First-principles data

At the r²SCAN+rVV10 level, the band of the Si-C stretch of CH3 bonded to Si (one mode per cell) at the reacting site before the step SiMe3* → SiMe2* + Me* (earlier: SiMe3(NMe2) dissociates at its bond to NMe2) on Ru(0001) with no preadsorbed species (computational cell 1.0 nm² in area) (remark: not checked against measurements) shows an IR band intensity per simulation cell (electric field along the surface normal) of 2.0 km/mol.
At the PBEsol ΔSCF on r²SCAN+rVV10 geometries level, an O atom (bonded to H and C; donating an H bond to O) of intact adsorbed hexafluoroacetylacetone (enol) on amorphous Al$_{2}$O$_{3}$ with 7.2 F atoms/nm² (areal coverage of 0.90 per square nanometer) (remark: its lab check passed, but had no case like this; one small patch, and a learned potential made the glass; the surface is metastable, as it has a lower form) shows a BE(O 1s) relative to E$_{vac}$ of the surface prior to adsorption (single-line experimental calibration) of 540.44 eV and a binding energy offset of the oxygen 1s photoemission peak from the substrate's own peak of 2.70 eV.